First-principles data

compound	space group	method	density of states within about 0.2 eV of the Fermi level [states/eV per atom]
rhombohedral PdRu6	R-3m	r2SCAN meta-GGA	1.102